DFT results

palmierite-type Ba₃Nb₂O₈ by r2SCAN+rVV10 → volumetric mass density 5.41 g/cc, ΔE vs. competing phases 45 meV/atom, atomisation energy per atom 6.51 eV per atom
Mn₅Co₃ (Cmmm) by r2SCAN → atomic volume 12.2 Å3/atom
Ti₆BN₃(201̄) (P2₁/m) by r2SCAN → E_ads of OH (r2SCAN) -2.75 eV, E_ad of Cl using r²SCAN -3.11 eV, r²SCAN adsorption energy difference ΔE_Cl − ΔE_OH -0.362 eV
CaSb₂Te₄ (R3̄m) by r2SCAN+rVV10 → volumetric mass density 5.70 g/cc, ΔE vs. competing phases 42 meV/atom, atomisation energy per atom 3.13 eV per atom
Ru3Ge (P4/mmm) by PBEsol → volumetric mass density 11.63 g/cc, ΔE vs. competing phases 164 meV/atom, D(E_F) 0.69 per eV per atom
BaAg₂Au₃(311) (Cmcm) by r2SCAN → specific surface energy 0.70 J m-2
Y₂Te₃(010) (Fddd) by HSE06, as a correction to r2SCAN+rVV10 → HSE06 depth of the valence band maximum below the vacuum level 5.29 eV, electron affinity χ of the lowest-energy surface calculated with HSE06 4.12 eV
InGa7(BF4)8 (I-42m) by r2SCAN → magnetization M 0.00 Bohr magnetons per atom
AgMg2GaTe4 (I-42m), (001) surface by r2SCAN → specific surface energy 0.44 J m-2
YCoNi(211) (Imma) by r2SCAN → specific surface energy 1.57 J m-2
LiNbO₃ (Pnma) by the study of doping limits (r2SCAN, against HSE06's band edges) → n-type pinning energy below the CBM -0.10 eV
Zr₄PtAl(111) (I422) by r2SCAN → electron work function 3.87 eV
8-MnP₄ (C2/c), Pt_Mn center by the study of a defect (r2SCAN, against HSE06's band edges) → energy of formation of the defect with the Fermi energy at the gap centre, in the growth limit that favours it 2.56 eV, E_form (lowest-energy defect site, midgap E_F, growth conditions favouring the defect) 2.56 eV
alpha-ZrNBr by the RPA on parting layers (on PBEsol's orbitals, with r2SCAN+rVV10's spacing and relaxation) → E_exf (RPA) 11.2 meV/Å²
FeCo₃B₄ (Pm) by r2SCAN → lowest antisite pair formation energy 0.04 eV
Sr2PaO4 (Pbam) by r2SCAN+rVV10 → modulus of elasticity in shear 53 GPa, Young's modulus 136 GPa